DFT results

crystal & space group & system & method & energy relative to the unstrained structure [meV/atom] & axial stress under uniaxial loading (tensile positive) [GPa] \\
\hline
ZnHgSTe & I212121, No. 24 & -0.75% uniaxial deformation along [001] & DFT (LDA) & 0.171 & -0.264 \\